DFT results

[PBEsol] GeSi5N8 (space group Pm), neutral N vacancy (site 5 of 8), 28-atom cell (remark: doubtful): M_tot per cell = 0.433 μ_B, maximum local spin moment = 0.168 μ_B
[PBEsol] NbRuAl2 (space group I-4m2, No. 119), zirconium at the niobium position (ZrNb), 12.5% Zr doping: lattice parameter a = 4.002 Å, c = 7.549 Å, mean dopant–neighbour distance over the 12 closest atoms = 2.839 Å, volumetric strain based on volume per atom = 1.071 %
[PBEsol] Mg3Zn3Te2Se4 (space group Cm, No. 8): average high-frequency dielectric constant = 6.486, n_∞ (orientational average) = 2.547
[PBEsol] alpha-Ga(010) surface, thickness t = 19.1 Å: average nearest-neighbor distance ⟨d_NN⟩ = 2.565 Å, slab thickness between the outermost nuclei = 17.46 Å, separation of the closest pair of atoms = 2.520 Å
[r2SCAN] ordered Hf0.5Ti0.5O2 (space group I4_1/a, No. 88) (remark: doubtful: the cell and its end members may not have kept one structure): energy of mixing ΔE_mix (reference states: HfO2 and TiO2, both in space group P42/nmc) = -65.42 meV atom⁻¹
[PET-MAD-S 1.6 (machine-learned potential)] ThRhSi3 (space group I4mm, No. 107), aluminum at the silicon position (AlSi) (4-fold site), substituted fraction x = 1/15: substitution energy = -0.4 eV
[PBEsol] FeNiB2 (space group Amm2), neutral B vacancy (site 1 of 2), 24-atom cell, from the pure elements: E_f = 1.0 eV
[r2SCAN] ScInAl2O6 (space group R3, No. 146) (remark: doubtful: it includes the strain energy of another functional's geometry): energy of mixing ΔE_mix (reference states: ScAlO3 and InAlO3, both in space group R3c) = 4.034 meV atom⁻¹